Computed values

crystal, symmetry, case, method, calculated smallest direct gap [eV], expt.
AlIn3N4, Cm, -2.25% biaxial strain in the (010) plane, LDA, 0.678, -
Ga4PAsSb2, Pm, -, HSE06+D3(BJ), 0.639, -
zinc aluminum selenide (ZnAl2Se4), "I-4, no. 82", uniaxial [001] strain of -3%, PBE, 2.098, "unstrained ZnAl2Se4 (I-4): band gap 3.5 eV (single crystal, 298 K)"
ordered Cs0.5Rb0.5Ag2I3, "Amm2, no. 38", -, PBEsol, 2.158, -